First-principles data

r²SCAN predicts that CaHfH4 (I4_1/amd, No. 141) has a mean interband contribution to Im ε between 800 and 2500 nm of 10.6, an average 700–1350 nm optical absorption per particle volume for a small spherical nanoparticle in water of 15.8 μm² per μm³ and an average 400–700 nm optical absorption per particle volume for a small spherical nanoparticle in water of 21.5 μm² per μm³.
r²SCAN predicts that Na4Li8Sn3Sb (R3m, No. 160) has a mean interband contribution to Im ε between 800 and 2500 nm of 10.1, an average 700–1350 nm optical absorption per particle volume for a small spherical nanoparticle in water of 8.0 μm² per μm³ and an average 400–700 nm optical absorption per particle volume for a small spherical nanoparticle in water of 9.4 μm² per μm³.
r²SCAN gives Cu14ZnSi4 (I-42d) a mean interband contribution to Im ε between 800 and 2500 nm of 51.3, an average 700–1350 nm optical absorption per particle volume for a small spherical nanoparticle in water of 4.6 μm² per μm³ and an average 400–700 nm optical absorption per particle volume for a small spherical nanoparticle in water of 16.8 μm² per μm³.
r²SCAN gives TaV5C4 (C2/m, No. 12) a mean interband contribution to Im ε between 800 and 2500 nm of 41.5, an average 700–1350 nm optical absorption per particle volume for a small spherical nanoparticle in water of 4.6 μm² per μm³ and an average 400–700 nm optical absorption per particle volume for a small spherical nanoparticle in water of 13.3 μm² per μm³.